DFT results

orthorhombic Mg2Cd3Hg3Te8 (P222, no. 16)
functional: PET-OMAD-S+D3(BJ) (machine-learned potential)
ΔHf: -0.30 eV per atom

monoclinic TaZrS4 (P2/m, no. 10)
functional: rev-vdW-DF2
ΔHf: -1.52 eV per atom

monoclinic Mn4ZnO8 (C2/m, no. 12), +1.6% equibiaxial strain in (001)
functional: DFT-PBE
density of electronic states g(E) within roughly 0.4 eV on either side of the Fermi level: 0.324 states/eV per atom
spin polarization near the Fermi level: 47.33 %
maximum site-projected spin moment: 3.461 Bohr magnetons
mean in-plane stress σ∥ (positive = tensile): 4.362 GPa

rhombohedral FeZnTe2 (R3m, no. 160)
functional: MACE-MPA-0 (machine-learned potential)
remark: not the ground state
lowest ω_opt(Γ) (< 0 if imaginary): 48.82 1/cm

orthorhombic Sr2ScNbO6 (Amm2, no. 38), -3% equibiaxial strain in (010)
functional: MACE-MPA-0 (machine-learned potential)
strain-induced change in total energy: 20.73 meV/atom
mean in-plane stress σ∥ (positive = tensile): -8.247 GPa

rhombohedral GaAlPAs (R3m, no. 160)
functional: GW (G0W0 from PBEsol)
calculated smallest valence-to-conduction band gap at the same k-point: 2.051 eV

trigonal CdHgZnTe3 (P3m1, no. 156), +0.8% strain applied along the [11-20] axis
functional: PET-OMAD-S (machine-learned potential)
strain-induced change in total energy: 0.266 meV/atom
σ_uniaxial (tensile > 0): 0.326 GPa

tetragonal Li2CaGeO4 (lithium calcium germanate) (I-42m, no. 121)
functional: DFT-PBEsol
electron effective mass: 0.47 m_0

orthorhombic CsSnClI2 (Pmmm, no. 47), -1.5% strain applied along the [010] axis
functional: PBE+D3(BJ)
electron effective mass: 0.83 m_0

monoclinic Ag2MnNiO4 (C2/c, no. 15)
functional: PBE+U
magnetic moment: 0.31 μ_B/atom

tetragonal RuAl2 (I4/mmm, no. 139)
functional: DFT-PBE
lowest ω_opt(Γ) (< 0 if imaginary): 244.6 1/cm

Rb2SrPbBr6 (P21/c)
functional: DFT-PBE
ΔHf: -1.74 eV per atom